Calculated properties

* Sc₂SbP [P6₃/mmc, #194]: PET-OMAD-S (machine-learned potential) mean atomic volume 21.0 Å^3/atom